Simulation summary

the reaction CH2* → CH* + H* on N-terminated ε-TaN(10-11) | RPBE//rev-vdW-DF2 | energy barrier for the surface reaction from the adsorbed initial state 0.38 eV